{"formula": "thermal ALD of Pt on Pt(111) from PtF6, then H2O", "case": "doses: 10 Pa for 2 s then 100 Pa for 10 s, with 5 s purges", "xc": "a mean-field microkinetic model on rev-vdW-DF2 (worse than guessing on published processes)", "remark": "this model missed its lab check; saturation is unsure, as dense layers rebuild the surface; etching; that may be false, as this functional puts deposition too far uphill", "net GPC (Pt, 400 °C) [atoms/nm²]": -0.86}